DFT results

[r2SCAN+D3(BJ)-ATM] tetragonal V5RuGe2 (P-4m2, No. 115): D(E) averaged from about 0.2 eV below to about 0.2 eV above EF = 0.510 states/eV per atom
[GFN1-xTB (tight binding)] monoclinic ordered Sn0.5Ge0.5Si2N4 (Pm, No. 6): atomic volume = 11.8 Å³ per atom
[DFT (LDA)] triclinic C14H12O8S4 (P-1, No. 2): calculated direct band gap = 0.716 eV
[PBEsol+SOC] Tl2NaSmCl6 (Fm-3m): magnetic moment per atom = 0.50 μB/atom
[DFT (PBEsol)] orthorhombic HfAlGe (Cmcm, No. 63), +1.5% biaxial strain in the (001) plane: D(E) averaged from about 0.2 eV below to about 0.2 eV above EF = 0.419 states/eV per atom, energy difference ΔE with respect to the unstrained lattice = 3.530 meV per atom, mean biaxial stress (tension positive) = 2.261 GPa
[DFT (PBEsol)] cubic zirconium dodecaboride (Fm-3m, No. 225), +2.4% biaxial strain in the (111) plane: D(E) averaged from about 0.4 eV below to about 0.4 eV above EF = 0.104 states/eV per atom, energy difference ΔE with respect to the unstrained lattice = 16.80 meV per atom, mean biaxial stress (tension positive) = 13.96 GPa
[PET-OMat-S (machine-learned potential)] tetragonal Cs2Lu2Bi2S (I4/mmm, No. 139): lowest Γ-point phonon frequency excluding acoustic modes (imaginary reported as negative) = 41.20 cm-1
[r2SCAN+D3(BJ)] monoclinic W2VSe6 (Cm, No. 8): formation energy = -0.66 eV/atom
[DFT (LDA)] trigonal Fe5In (P-3m1, No. 164): atomic volume = 12.0 Å³ per atom
[MACE-MPA-0+D3(BJ) (machine-learned potential)] CsGdO2 (P63/mmc), +4.5% biaxial strain in the (0001) plane: energy difference ΔE with respect to the unstrained lattice = 43.00 meV per atom, mean biaxial stress (tension positive) = 7.753 GPa
[TM] cubic Co7Sn (Fm-3m, No. 225): D(E) averaged from about 0.2 eV below to about 0.2 eV above EF = 0.885 states/eV per atom, spin polarization around the Fermi energy = -61.65 %, maximum spin magnetic moment on a single atom = 1.791 μ_B
[DFT (LDA)] NbSn (Pm-3m): calculated energy band gap = 0.00 eV
[DFT (r2SCAN)] Y3RuSn3Ge2 (P-62m), +0.75% uniaxial strain along [1-100]: unit-cell edge length a = 7.462 angstrom, unit-cell edge length c = 4.215 angstrom, crystal density = 7.177 g cm⁻³, mean nearest-neighbor separation = 2.875 angstrom, d_min(Y–first shell) = 3.030 angstrom, d_max from Y to its first coordination shell = 3.407 angstrom
[hybrid DFT (HSE06)] trigonal Rb2CuCrCl6 (P-3m1, No. 164), spins up-up-down: calculated energy band gap = 2.20 eV
[PET-OMAD-S (machine-learned potential)] rhombohedral Pb4N2HCl (R-3m, No. 166): elastic stiffness c44 = 26.79 GPa, νH = 0.321, longitudinal wave velocity of the polycrystalline aggregate = 2.815 km/s, aggregate shear-wave velocity VS = 1.446 km/s, elastic-constant Debye temperature TD = 179.6 K
[DFT (r2SCAN)] tetragonal V2CrCu (P4/mmm, No. 123): atomic volume = 12.3 Å³ per atom
[BEEF-vdW] monoclinic HfTiVSe6 (Cm, No. 8), +3% uniaxial strain along [010]: D(E) averaged from about 0.2 eV below to about 0.2 eV above EF = 0.542 states/eV per atom, spin polarization around the Fermi energy = 79.50 %, maximum spin magnetic moment on a single atom = 1.288 μ_B, energy difference ΔE with respect to the unstrained lattice = 5.539 meV per atom, uniaxial normal stress (compression negative) = 2.287 GPa
[r2SCAN+rVV10] triclinic C4N5Te3 (P-1, No. 2), at 4.5 GPa: atomic volume = 13.9 Å³ per atom
[MGGAC] PbHOBr (P63mc) (remark: doubtful): conduction-band effective mass = 0.52 m_0
[DFT (r2SCAN)] tetragonal In3PAs2 (P4/mmm, No. 123): D(E) averaged from about 0.2 eV below to about 0.2 eV above EF = 0.406 states/eV per atom
[DFT (PBEsol)] rhombohedral ScBiS3 (R3c, No. 161), +1% biaxial strain in the (0001) plane (remark: doubtful): conduction-band effective mass = 0.75 m_0
[PBEsol+SOC] orthorhombic NbRuCoAl (Pmmm, No. 47): magnetic moment per atom = 0.17 μB/atom
[DFT (r2SCAN)] chi-WCo3: D(E) averaged from about 0.2 eV below to about 0.2 eV above EF = 0.587 states/eV per atom, spin polarization around the Fermi energy = 19.04 %, maximum spin magnetic moment on a single atom = 0.744 μ_B
[DFT (r2SCAN)] monoclinic ordered Hf2NiAs0.75P0.25 (Cm, No. 8): atomic volume = 16.8 Å³ per atom
[HLE17] cubic HgSnBi2 (Fm-3m, No. 225), on the lattice of CdSnBi2: D(E) averaged from about 0.2 eV below to about 0.2 eV above EF = 0.670 states/eV per atom, average vF = 7.872 10⁵ m/s
[vdW-DF-cx] ScHfCoZn (P4mm), no spin: calculated energy band gap = 0.00 eV
[optPBE-vdW] FrRb2TaTe4 (I-42m), I222 order (remark: doubtful: it includes the strain energy of another functional's geometry): relative energy vs. I-42m ordering = -0.020 meV per atom
[BEEF-vdW] RuGeO4 (Cmmm): atomic volume = 10.5 Å³ per atom
[DFT (LDA)] trigonal zinc oxide (P3m1, No. 156), -1.2% uniaxial strain along [11-20]: conduction-band effective mass = 0.15 m_0 [observed: unstrained ZnO (phase not stated): electron mass = 0.24 m_e (single crystal, bare mass, above LO phonon frequency, Faraday effect)]
[MS0] Sn3Te4 (P21/c) (remark: doubtful: it includes the strain energy of another functional's geometry): formation energy = -0.13 eV/atom
[hybrid DFT (HSE06)] rhombohedral ordered CdSe0.125Te0.875 (R3m, No. 160) (remark: doubtful: it includes the strain energy of another functional's geometry): formation energy = -0.60 eV/atom
[SevenNet-0+D3(BJ) (machine-learned potential)] Ba5Bi4 (Cmce): atomic volume = 42.7 Å³ per atom